r²SCAN predicts that tetragonal Zr₃Rh₂Ag (space group P4/mmm, No. 123) has an average QTAIM charge of Zr of 1.50 e, an average QTAIM charge of Rh of -1.66 e and an average QTAIM charge of Ag of -1.20 e.
r²SCAN gives monoclinic Zr₂TiPd₄P₄ (space group Pm, No. 6) an average QTAIM charge of Zr of 1.73 e, an average QTAIM charge of Ti of 1.52 e, an average QTAIM charge of Pd of -0.37 e and an average QTAIM charge of P of -0.87 e.
r²SCAN predicts that trigonal KPtTeO₆ (space group P312, No. 149) has an average QTAIM charge of K of 0.90 e, an average QTAIM charge of Pt of 1.82 e, an average QTAIM charge of Te of 3.32 e and an average QTAIM charge of O of -1.01 e.
r²SCAN predicts that NiAg2Zn5 (space group I4/mmm) has an average QTAIM charge of Ni of -0.32 e, an average QTAIM charge of Ag of -0.22 e and an average QTAIM charge of Zn of 0.15 e.
r²SCAN predicts that rhombohedral MgAu₄Zn₂Ga (space group R3̄m, No. 166) has an average QTAIM charge of Mg of 1.64 e, an average QTAIM charge of Au of -0.85 e, an average QTAIM charge of Zn of 0.55 e and an average QTAIM charge of Ga of 0.67 e.
r²SCAN gives rhombohedral NbVC₂ (space group R3̄m, No. 166) an average QTAIM charge of Nb of 1.86 e, an average QTAIM charge of V of 1.60 e and an average QTAIM charge of C of -1.73 e.
r²SCAN+U gives cubic Ac₂Pu₂O₇ (space group Fd3̄m, No. 227) an average QTAIM charge of Ac of 2.29 e, an average QTAIM charge of Pu of 2.43 e and an average QTAIM charge of O of -1.35 e.
r²SCAN gives Ba2Cu4Sb3As (space group P-4m2) an average QTAIM charge of Ba of 1.27 e, an average QTAIM charge of Cu of -0.05 e, an average QTAIM charge of Sb of -0.57 e and an average QTAIM charge of As of -0.63 e.